{"formula": "ordered InP0.2As0.8", "sg": "Imm2", "xc": "PBEsol", "bulk elastic modulus [GPa]": 58}
{"formula": "BaLaNi2Sb2", "sg": "P-3m1", "xc": "SevenNet-l3i5 (machine-learned potential)", "bulk elastic modulus [GPa]": 62}
{"formula": "FrLiHgTeSe", "sg": "C2221", "xc": "PBEsol", "bulk elastic modulus [GPa]": 22}
{"formula": "Ti3Cr2", "sg": "R-3m", "xc": "PBEsol", "bulk elastic modulus [GPa]": 160}
{"formula": "ZrCuAl5", "sg": "P4/mmm", "xc": "PBEsol", "bulk elastic modulus [GPa]": 104}
{"formula": "TiNbN2", "sg": "Pmm2", "xc": "PBEsol", "bulk elastic modulus [GPa]": 301}
{"formula": "CdB2GeO6", "sg": "R-3", "xc": "PBEsol", "bulk elastic modulus [GPa]": 159}
{"formula": "CsRbLiAlH6", "sg": "P3m1", "xc": "PET-MAD-S 1.6 (machine-learned potential)", "bulk elastic modulus [GPa]": 17}
{"formula": "NaBaAs", "sg": "P4/nmm", "xc": "PET-OMat-S (machine-learned potential)", "bulk elastic modulus [GPa]": 29}
{"formula": "V4Pt", "sg": "C2/m", "xc": "MACE-MPA-0 (machine-learned potential)", "bulk elastic modulus [GPa]": 211}
{"formula": "RbIBr", "sg": "C2/m", "xc": "PBEsol", "bulk elastic modulus [GPa]": 9}
{"formula": "Cs2AcLaTeS3", "sg": "Pm", "xc": "PBEsol", "bulk elastic modulus [GPa]": 33}